- CdCO$_2$I$_2$ in P2$_1$/c, #14: r2SCAN+rVV10 formation energy from the elements -1.0 eV per atom
- ScAlW3O12 in P213: DFT (PBEsol) formation energy from the elements -2.5 eV per atom
- Sn$_2$Nb$_2$O$_7$ in C2/c, #15: r2SCAN+rVV10 formation energy from the elements -2.4 eV per atom
- ordered Cd$_{0.25}$Zn$_{0.75}$S in P-43m, #215: r2SCAN+rVV10 formation energy from the elements -0.9 eV per atom
- Ca4ScSn3 in I4/mcm: DFT (r2SCAN) formation energy from the elements -0.8 eV per atom
- Ge$_9$Sb$_2$ in Pmma, #51: DFT (r2SCAN) formation energy from the elements 0.0 eV per atom
- Si15C17 in Pm: DFT (r2SCAN) formation energy from the elements -0.2 eV per atom
- K$_2$Zr$_3$N$_4$Te in P4/nmm, #129: DFT (r2SCAN) formation energy from the elements -1.5 eV per atom
- RbY2ZrO2N2 in R-3m: r2SCAN+rVV10 formation energy from the elements -2.5 eV per atom
- Ag$_{16}$Cd$_7$TcSi$_8$Te$_8$Se$_{24}$ in Cm, #8: DFT (r2SCAN) formation energy from the elements -0.3 eV per atom
- LaRu$_2$Si in Pnma, #62: r2SCAN+rVV10 formation energy from the elements -0.4 eV per atom
- La4O4N in R-3m: r2SCAN+rVV10 formation energy from the elements -3.1 eV per atom
- Zn$_3$Sc$_3$N$_5$ in P6$_3$/mmc, #194: DFT (r2SCAN) formation energy from the elements -1.2 eV per atom
- CsRbPt in P63/mmc: r2SCAN+rVV10 formation energy from the elements 0.0 eV per atom
- Ag$_4$Zn$_7$Al$_4$SnTe$_{16}$ in P-4, #81: HSEsol formation energy from the elements -0.5 eV per atom
- La$_3$Ga$_3$V$_2$O$_{12}$ in Ia-3d, #230: DFT (r2SCAN) formation energy from the elements -2.9 eV per atom